We ran HISS+SOC on the (010) surface of Hg3S2Se (Cmc21) (7.3 Å film) and found that its EA is 4.5 eV. When the (110) face of Co1 Pt4 V5 (P4/mmm, tetragonal) (d_slab = 7.5 Å) is calculated with vdW-DF3-opt2, the D(E) averaged from about 0.2 eV below to about 0.2 eV above EF is 1.307 states/eV per atom. When Al3 Cu1 Ge2 In3 (P-62m, hexagonal) is calculated with DFT-PBEsol, the ΔHf is 0.0 eV atom⁻¹. We ran HSEsol on a (001) film of Ba4PtP (about 10 Å thick (on the ordered crystal's own axes), with Rh for the outermost Pt) and found that its net magnetic moment μ is 0.1 μB per atom. We ran N12 on a neutral Au vacancy (next to 4 Au, 6 Mn and 2 Pd) in Mn2PdAu3 (Cmmm) (36-atom cell, from the pure elements) (remark: doubtful: it includes the strain energy of another functional's geometry) and found that its E_form is 1.8 eV. When Co2 Nb2 Ti1 W1 (I4mm, tetragonal) is calculated with DFT-HSE06, the calculated electronic band gap is 0.0 eV. We ran optB86b-vdW on Hf2Rh2Au (P4/mbm) (remark: doubtful) and found that its D(E) averaged from about 0.2 eV below to about 0.2 eV above EF is 0.774 states/eV per atom. We ran BEEF-vdW on a neutral O interstitial in AuAg12Sn6 (R-3) (38-atom cell, from the pure elements) (remark: doubtful: it includes the strain energy of another functional's geometry) and found that its E_form is 0.3 eV. When Cl1 Hg8 I3 N4 (P-3m1, trigonal) is calculated with PET-OMat-S (machine-learned potential), the shear modulus (VRH average) is 15.78 GPa, the isotropic Young's modulus in the Voigt–Reuss–Hill (VRH) scheme is 42.60 GPa, the ω_max(Γ) of the simulation cell is 636.5 1/cm, the Poisson's ratio (Hill) is 0.349, the longitudinal wave speed cL in a polycrystal is 3.051 km s⁻¹ and the polycrystalline transverse sound velocity is 1.468 km s⁻¹. When a Fe-on-Mo substitution (next to 12 Al) in Al8 Mo2 Ti1 (Cm, monoclinic) (1 out of 10) is calculated with r²SCAN+rVV10, the D(E) averaged from about 0.4 eV below to about 0.4 eV above EF is 0.414 states/eV per atom, the electron spin polarization in an energy window around EF is 0.50 %, the net spin magnetic moment per cell is 2.243 μ_B and the largest on-site spin moment is 2.334 μ_B. When Ca2CuGe2 (C2/m) is calculated with DFT (LDA), the D(E) averaged from about 0.2 eV below to about 0.2 eV above EF is 0.335 states/eV per atom. When a Si-on-In substitution (next to 3 P and 1 Sb) in Al4 In2 P3 Sb3 (P3m1, trigonal) (1 out of 8) is calculated with DFT-PBEsol (remark: doubtful: the moment doesn't fit the electron count, so bands are partly filled on this k-mesh), the net spin magnetic moment per cell is 0.523 μ_B and the largest on-site spin moment is 0.061 μ_B.